Calculated properties

Calculations on nitrogen replacing oxygen in o-hafnium oxide (Pca2₁, orthorhombic) (energetically preferred configuration in each charge state) with hybrid DFT (HSE06) (remark: not checked against measurements) yield an Ω_rel for q = +1 with EF at the valence-band maximum of 4.7 Å³, a ΔV_rel (q = +1, EF = EC) of 6.2 Å³, a formation energy shift per percent of tensile biaxial (001) strain, q = +1, at EF = EV of -49 meV/% and a formation energy strain slope, uniaxial tension ∥ [100], q = +1, EF − E_VBM = 0 of 20 meV/%.
Calculations on silicon replacing zirconium next to an oxygen self-interstitial in monoclinic zirconia (P2₁/c, monoclinic) (energetically preferred configuration in each charge state) with hybrid DFT (HSE06) (remark: not checked against measurements) yield an Ω_rel for q = +1 with EF at the valence-band maximum of 0.1 Å³ and a ΔV_rel (q = +1, EF = EC) of -0.5 Å³.